DFT results

VW2GeSi5 [I4mm], Ta(V) center, substituted fraction x = 1/4 / r2SCAN / unit-cell edge length a 3.211 angstrom / cell parameter along the c axis 23.70 angstrom / average distance from the dopant site to its 10 nearest neighbors 2.661 angstrom / volumetric strain based on volume per atom 1.169 %